AlI(CH3CH(CH2)CH3)2(ads) on Al-terminated ZrAl3(110) in the D0₂₃ structure was studied in RPBE//rev-vdW-DF2 (remark: the same calculation in rev-vdW-DF2 missed its lab check; some starts fell apart, so it may be short-lived), where its adsorption energy (negative if bound) equals -0.24 eV and its formation energy (against Al(s), CH4(g), HI(g) and H2(g)) equals 5.10 eV.
SiH2Cl2 adsorbed on Rh(100) was studied in optB88-vdW//rev-vdW-DF2 (remark: the same calculation in rev-vdW-DF2 missed its lab check; some starts fell apart, so it may be short-lived), where its adsorption energy (negative if bound) equals -0.70 eV and its formation energy (against HCl(g), SiH4(g) and H2(g)) equals -2.35 eV.
Within rev-vdW-DF2//r2SCAN+rVV10, HBr adsorbed on Br-terminated Si(100)-(2×1) with one Br per dimer atom (intact molecule, surface coverage 0.85 nm^-2) (remark: not checked against measurements) is found to have an adsorption energy (negative if bound) of -0.17 eV.
EtSH adsorbed on GaN(10-10), with one F on each top Ga and one H on each top N (coverage 1.01 per nm², intact) was studied in ωB97M-V//r2SCAN+rVV10 (remark: not checked against measurements), where its adsorption energy (negative if bound) equals -0.75 eV.
Zr(NMe2)4 adsorbed on 4H-SiC(0001), with one H on each top Si atom (coverage 1.02 per nm², intact) was studied in HSE06-D3//r2SCAN+rVV10 (remark: not checked against measurements), where its adsorption energy (negative if bound) equals -0.84 eV.
Within ωB97M-V//r2SCAN+rVV10, clean Si0.5Ge0.5(100)-p(2×2) with buckled dimers and adsorbed CHF3 (intact molecule, surface coverage 0.82 nm^-2) (remark: the same calculation in r2SCAN+rVV10 missed its lab check; one random arrangement of the alloy) is found to have an adsorption energy (negative if bound) of -0.31 eV.
Within optB88-vdW//rev-vdW-DF2, AlCl2I adsorbed on Al-terminated Ni2Al3(10-11) (remark: the same calculation in rev-vdW-DF2 missed its lab check) is found to have an adsorption energy (negative if bound) of -2.79 eV and a formation energy (against Al(s), HCl(g), HI(g) and H2(g)) of -5.96 eV.
Within rev-vdW-DF2, CH3OH adsorbed on Si-terminated ZrSi2(021) (axes c < a < b) (remark: this method missed its lab check) is found to have an adsorption energy (negative if bound) of -0.74 eV and a formation energy (against CH4(g), H2O(g) and H2(g)) of 0.43 eV.
Rh(CH2CHCH2)(CO)2 on Si-terminated MnP-type RhSi(011) (cell axes b < a < c) pre-covered with 12.6 Si/nm² (cell cross-section 1.58 nm^2) was studied in RPBE//rev-vdW-DF2 (remark: the same calculation in rev-vdW-DF2 missed its lab check on clean surfaces; an adsorbed state may be short-lived; the search may have missed a lower arrangement of the layer), where its adsorption energy (negative if bound) equals -0.61 eV and its change in adsorption energy from the clean surface (positive if weaker) equals 0.43 eV.
Within RPBE-D3//r2SCAN+rVV10, hexafluorobutadiene adsorbed on Ge(100)-(2×1), with one Cl on each dimer atom (intact molecule, surface coverage 0.78 nm^-2) (remark: not checked against measurements) is found to have an adsorption energy (negative if bound) of -0.22 eV.
Within RPBE//rev-vdW-DF2, NiCl2 adsorbed on Si-terminated NiSi2(111) precovered with 8.7 Cl per nm² (1.15 nm² cell) (remark: the same calculation in rev-vdW-DF2 missed its lab check on clean surfaces; the surface itself rearranges) is found to have an adsorption energy (negative if bound) of 1.29 eV.
SiH3CH3 at Ni-terminated Ni2Si(100) (δ phase, b < a < c axis convention) precovered by 2.9 CH2CHCH2 per nm² (cell cross-section 1.05 nm^2) was studied in rev-vdW-DF2 (remark: this method missed its lab check on clean surfaces; the layer rearranges into a higher form than its reference, and a lower one may exist), where its adsorption energy (negative if bound) equals -1.28 eV.
Within optB88-vdW//rev-vdW-DF2, CO2 on Al/Ru-terminated RuAl(110) (remark: the same calculation in rev-vdW-DF2 missed its lab check) is found to have an adsorption energy (negative if bound) of -0.65 eV and a formation energy (against H2O(g), CH4(g) and H2(g)) of 1.22 eV.
Within rev-vdW-DF2, MoH2Cp2 adsorbed on Si-terminated tetragonal MoSi2(112) precovered with 4.8 I per nm² (1.65 nm² cell) (remark: this method missed its lab check on clean surfaces; the surface itself rearranges; the layer rearranges into a higher form than its reference, and a lower one may exist) is found to have an adsorption energy (negative if bound) of -0.85 eV.
pyridine adsorbed on GaAs(100)-(2×2), ending in As dimers with one H each (coverage 0.78 per nm², intact) was studied in HSE06-D3//r2SCAN+rVV10 (remark: not checked against measurements), where its adsorption energy (negative if bound) equals -0.61 eV.
Within optB88-vdW//rev-vdW-DF2, atomic Cl adsorbed on Si-terminated Mo3Si(110) precovered with 5.9 Si per nm² (1.35 nm² cell) (remark: the same calculation in rev-vdW-DF2 missed its lab check on clean surfaces) is found to have an adsorption energy (negative if bound) of -3.00 eV and a change in adsorption energy from the clean surface (positive if weaker) of 0.31 eV.
Sc(Me-amd)3 adsorbed on Sc/Si-terminated ScSi(010) (axes c < a < b) (Me-amd: N,N'-dimethylacetamidinate) was studied in optB88-vdW//rev-vdW-DF2 (remark: the same calculation in rev-vdW-DF2 missed its lab check), where its adsorption energy (negative if bound) equals -4.31 eV and its formation energy (against Sc(s), CH4(g), NH3(g) and H2(g)) equals 5.16 eV.
Within optB88-vdW//rev-vdW-DF2, SiH3Cl adsorbed on a silicon-terminated C54 TiSi2(111) surface already carrying 1.7 C6H6 per square nanometer (cell cross-section 1.82 nm^2) (remark: the same calculation in rev-vdW-DF2 missed its lab check on clean surfaces; a pose with a barely broken bond is lower; an adsorbed state may be short-lived) is found to have an adsorption energy (negative if bound) of -0.52 eV.
Within RPBE//rev-vdW-DF2, CH3 adsorbate on RuSi(110) in the CsCl structure, terminated by both Ru and Si, carrying 14.4 preadsorbed Si per nm² (cell cross-section 0.97 nm^2) (remark: the same calculation in rev-vdW-DF2 missed its lab check on clean surfaces; the surface itself rearranges; the layer rearranges into a higher form than its reference, and a lower one may exist) is found to have an adsorption energy (negative if bound) of -2.20 eV and a change in adsorption energy from the clean surface (positive if weaker) of -0.86 eV.
Within optB88-vdW//rev-vdW-DF2, SiHCl3 adsorbed on Si-terminated CoSi2(111) precovered with 1.8 PF3 per nm² (1.12 nm² cell) (remark: the same calculation in rev-vdW-DF2 missed its lab check on clean surfaces) is found to have an adsorption energy (negative if bound) of -0.63 eV and a change in adsorption energy from the clean surface (positive if weaker) of -0.13 eV.
ZrCp(NMe2)3 adsorbed on a free monolayer of WSe2 (intact molecule, surface coverage 0.66 nm^-2) was studied in HSE06-D3//r2SCAN+rVV10 (remark: not checked against measurements), where its adsorption energy (negative if bound) equals -1.17 eV.
TaCl5(ads) on clean Cu(100) (intact molecule, surface coverage 0.99 nm^-2) was studied in rev-vdW-DF2 (remark: the same calculation in r2SCAN+rVV10 missed its lab check), where its adsorption energy (negative if bound) equals -1.61 eV.
AlCpCl2 adsorbed on Al/Cu-terminated η2-CuAl(001) (axes b < c < a) was studied in rev-vdW-DF2 (remark: this method missed its lab check), where its adsorption energy (negative if bound) equals -2.27 eV and its formation energy (against Al(s), CH4(g), HCl(g) and H2(g)) equals 1.39 eV.
Pt(CH2CHCH2)2 adsorbed on Si-terminated PtSi(011) (axes b < a < c) precovered with 3.8 CH3 per nm² (cell cross-section 1.58 nm^2) was studied in r2SCAN+rVV10//rev-vdW-DF2 (remark: the same calculation in rev-vdW-DF2 missed its lab check on clean surfaces; the layer rearranges into a higher form than its reference, and a lower one may exist), where its adsorption energy (negative if bound) equals -2.69 eV and its change in adsorption energy from the clean surface (positive if weaker) equals 1.76 eV.
Within RPBE//rev-vdW-DF2, HCOOH adsorbate on Ru(0001) with a preadsorbed chd density of 1.3 nm⁻² (1.59 nm² cell, chd: 1,3-cyclohexadiene) (remark: the same calculation in rev-vdW-DF2 missed its lab check on clean surfaces; the search may have missed a lower arrangement of the layer) is found to have an adsorption energy (negative if bound) of -0.01 eV.
Within r2SCAN+rVV10//rev-vdW-DF2, Ir(hfac)(CO)2 adsorbed on Ir(111) precovered with 5.0 O per nm² (1.61 nm² cell, hfac: hexafluoroacetylacetonate) (remark: the same calculation in rev-vdW-DF2 missed its lab check on clean surfaces) is found to have an adsorption energy (negative if bound) of -3.07 eV and a change in adsorption energy from the clean surface (positive if weaker) of 0.55 eV.
Within rev-vdW-DF2, MoCl4 adsorbed on Mo(321) precovered with 10.8 O per nm² (1.11 nm² cell) (remark: this method missed its lab check on clean surfaces; the layer rearranges into a higher form than its reference, and a lower one may exist; it may split as it lands) is found to have an adsorption energy (negative if bound) of -3.56 eV.
CH4/β-Si3N4(10-10) with 4.5 NH2 and 4.5 NH per nm² (intact molecule, surface coverage 0.76 nm^-2) was studied in HSE06-D3//r2SCAN+rVV10 (remark: not checked against measurements), where its adsorption energy (negative if bound) equals -0.23 eV.
TiI4 adsorbed on I-precovered (6.4 nm⁻²) Al-terminated Al3Ti(110) (cell cross-section 1.4 nm^2) was studied in r2SCAN+rVV10//rev-vdW-DF2 (remark: the same calculation in rev-vdW-DF2 missed its lab check on clean surfaces; the layer has a lower arrangement that the search missed), where its adsorption energy (negative if bound) equals -0.65 eV.
the Si(CH3)3(N(C(CH3)(NCH3))(CH3)) adsorbate on a Ni(111) slab was studied in rev-vdW-DF2 (remark: this method missed its lab check), where its adsorption energy (negative if bound) equals -1.49 eV and its formation energy (against CH4(g), NH3(g), SiH4(g) and H2(g)) equals 3.46 eV.
Hf(MeCp)2Me(OMe) adsorbed on bare β-Mo2N(001) (intact molecule, surface coverage 0.69 nm^-2) was studied in r2SCAN+rVV10 (remark: this method missed its lab check; partly dissociated, with a bond stretched by over 18%; the surface is metastable, as it has a lower form), where its adsorption energy (negative if bound) equals -3.04 eV.
Within HSE06-D3//r2SCAN+rVV10, BCl3 adsorbed on fluorinated monoclinic ZrO2(001) with 7.5 bridging F per nm² (intact molecule, surface coverage 0.93 nm^-2) (remark: not checked against measurements; partly dissociated, with a bond stretched by over 18%) is found to have an adsorption energy (negative if bound) of -1.47 eV.